crystal  case  theory  on-site force constant of Al (softest direction) [eV/Å²]  on-site force constant of Al (intermediate direction) [eV/Å²]  on-site force constant of Al (stiffest direction) [eV/Å²]
monoclinic Ga$_{2}$O$_{3}$  interstitial Al (Al$_{\mathrm{i}}$), charge +3  r2SCAN meta-GGA  18.6  22.0  24.7